First-principles data

| crystal | case | functional | remark | result |
|---|---|---|---|---|
| TiN(111), with a full layer of O in the places of the next N, and H on one O in three, carrying the product of O-H* + Ru(dmbd)(CO)3 → O-Ru(CO)3(dmbd·H)* | reaction Ru(CO)3(dmbd·H)* + H2 → RuH(CO)3* + dmbd·H2, 0.93 nm² cell | r2SCAN+rVV10 | not checked against measurements; other bonds change too; the reference surface relaxed to a lower form | ΔE, separated reactants → adsorbed products -0.23 eV; E_des of the gaseous product 0.45 eV |
| bare a-HfO2 | reaction Ru(dmbd)(CO)3 → RuC9H10O3* (in which its C bonds to the surface's O; Ru(dmbd)(CO)3 = tricarbonyl(2,3-dimethylbutadiene)ruthenium), 1.19 nm² periodic slab, gas held at 10 Pa | transition-state theory on HSE06-D3(BJ)//r2SCAN+rVV10 | r2SCAN+rVV10 missed its lab check on sticking probabilities; one patch of a glass that a learned potential made; the product can fall back, so it assumes a further step that takes 1 s | log10 of the net turnover frequency in s⁻¹ at 150 °C, neglecting competing reactions 1.2; log10 of the net turnover frequency in s⁻¹ at 250 °C, neglecting competing reactions -1.9; log10 of the net turnover frequency in s⁻¹ at 350 °C, neglecting competing reactions -4.3; log10 of the net turnover frequency in s⁻¹ at 450 °C, neglecting competing reactions -6.1 |
| clean (111) surface of copper | (cyclopentadienyl)trimethoxohafnium adsorbed on a full inhibitor layer of acetylacetone (enol) (bound by Hacac → C5H7O2* + ½ H2; 2.7 per nm²), surface cell area 1.48 nm² | r2SCAN+rVV10 | the inhibitors move aside, over an unknown barrier | shortest carbon–copper distance, from the molecule to the surface 2.87 Å; h(Hf) of the precursor above the uppermost heavy atom of the unperturbed layer 1.6 Å; net charge of the adsorbed molecule by Bader charge analysis -0.03 e |
| clean (10-10) surface of ruthenium | reaction [C6H6N]* + MoCl5 → Cl* + [C6H6N]MoCl4* at a full inhibitor layer of aniline (bound by aniline → C6H6N* + ½ H2; 3.3 per nm²), 0.92 nm² periodic slab, gas held at 10 Pa | transition-state theory on r2SCAN+rVV10 | not checked against measurements; each molecule is taken to wait as the bound ion; its electronic state is in doubt; r2SCAN+rVV10's magnetism here may be an artefact; the adsorbed precursor is ionized, so this holds only at about one per cell; the product can fall back, so it assumes a further step that takes 1 s; with estimated vibrations | log10 of the net turnover frequency in s⁻¹ at 250 °C, neglecting competing reactions -4.3; log10 of the net turnover frequency in s⁻¹ at 400 °C, neglecting competing reactions -3.8; log10 of the net turnover frequency in s⁻¹ at 550 °C, neglecting competing reactions -4.3 |
| methylated amorphous SiO2 with 2.8 Si-CH3/nm² and 1.4 OH/nm² (model of SiOCH) | H2 adsorbed on a full inhibitor layer of (dimethylamino)dimethyl(octyl)silane (bound by SiMe2(nOct)(NMe2) + H* → SiC10H23* + C2H7N; 0.7 per nm²), surface cell area 1.45 nm² | transition-state theory on HSE06-D3(BJ)//r2SCAN+rVV10 | r2SCAN+rVV10 missed its lab check on layers' densities and losses; one patch of a glass that a learned potential made; the slab may have a lower form | log10 of the rate coefficient for molecular desorption in s⁻¹ at 150 °C 12.8; log10 of the rate coefficient for molecular desorption in s⁻¹ at 250 °C 12.8; log10 of the rate coefficient for molecular desorption in s⁻¹ at 350 °C 12.8; log10 of the rate coefficient for molecular desorption in s⁻¹ at 450 °C 12.8 |
| bare W(110) | reaction SiH2(NEt2)2 → SiH(NEt2)2* + H* (SiH2(NEt2)2 = bis(diethylamino)silane) at a full inhibitor layer of aniline (bound by aniline → C6H6N* + ½ H2; 2.7 per nm²), 1.48 nm² cell, gas at 10 Pa | transition-state theory on optB88-vdW//r2SCAN+rVV10 | not checked against measurements; assumes that the H is carried off; from a constrained structure, not a true saddle; the top may be a constrained point on the way into the layer; with estimated vibrations | log10 of the net turnover frequency in s⁻¹ at 150 °C, neglecting competing reactions 1.1; log10 of the net turnover frequency in s⁻¹ at 250 °C, neglecting competing reactions 0.3; log10 of the net turnover frequency in s⁻¹ at 350 °C, neglecting competing reactions -0.1 |